Calculated properties

According to r²SCAN+rVV10, W3TeS5 in Pm has a calculated minimum vertical gap of the isolated monolayer minus its band gap of 0.00 eV, a single-layer E_vac − E_VBM (E_vac − E_F for a metal) of 5.59 eV, a vacuum level offset ΔE_vac between the two sides of an isolated layer of 0.00 eV, a calculated bandgap difference ΔE_g (isolated layer minus bulk crystal) of 0.85 eV and a total magnetic moment per area of an isolated single layer of 0 μB per nm².